DFT results

[HSE06 on r²SCAN geometries] In-Ga-Zn oxide (amorphous, 5:1:6 metal atomic ratio), H atom (of a hydroxyl; nearest O at 1.008 and 1.58 Å; its O has Zn at 1.96 Å (which has 4 O), Zn at 1.99 Å (4 O), In at 2.18 Å (4 O)) at interstitial H (charge +1; as a hydroxyl; nearest metals Zn at 2.4 Å, Zn at 2.4 Å, In at 2.6 Å, Ga at 2.7 Å and In at 2.9 Å) (remark: such values missed their lab check, which had only other elements; a learned potential made the glass): quadrupole coupling C_Q of ²H = 0.172 MHz, field-gradient asymmetry η = 0.04
[HSE06 on r²SCAN geometries] amorphous In2O3, H atom (neighbours In at 1.88 Å (which has 4 O), In at 1.95 Å (5 O); nearest O at 2.48 and 2.62 Å) at an O vacancy holding one H (charge +1; as H on metal; the missing O was bonded to 3 In; nearest metals In at 2.1 Å, In at 2.2 Å, In at 2.3 Å, In at 3.1 Å and In at 3.2 Å) (remark: such values missed their lab check, which had only other elements; a learned potential made the glass): quadrupole coupling C_Q of ²H = 0.055 MHz, field-gradient asymmetry η = 0.19
[r2SCAN] a-Ga₂O₃, H atom (of a hydroxyl; nearest O at 1.011 and 1.47 Å; its O has Ga at 1.99 Å (which has 5 O), Ga at 2.04 Å (5 O), Ga at 2.04 Å (5 O)) at interstitial H (charge -1; as a hydroxyl; nearest metals Ga at 2.4 Å, Ga at 2.5 Å, Ga at 2.6 Å, Ga at 2.6 Å and Ga at 2.9 Å) (remark: such values missed their lab check, which had only other elements; a learned potential made the glass; metals trap two of the electrons; includes a lasting rearrangement of the glass): quadrupole coupling C_Q of ²H = 0.163 MHz, field-gradient asymmetry η = 0.09
[r2SCAN] In-Ga-Zn oxide (amorphous, 2:1:3 metal atomic ratio), H atom (of a hydroxyl; nearest O at 0.996 and 1.66 Å; its O has Zn at 1.94 Å (which has 4 O), Zn at 2.08 Å (4 O), Zn at 2.26 Å (5 O)) at interstitial H (charge -1; as a hydroxyl; nearest metals Zn at 2.3 Å, Zn at 2.3 Å, Zn at 2.5 Å, Zn at 2.6 Å and Zn at 2.8 Å) (remark: such values missed their lab check, which had only other elements; a learned potential made the glass; metals trap two of the electrons, and in HSE06 such forms are almost never as stable as charge +1; includes a lasting rearrangement of the glass): quadrupole coupling C_Q of ²H = 0.204 MHz, field-gradient asymmetry η = 0.10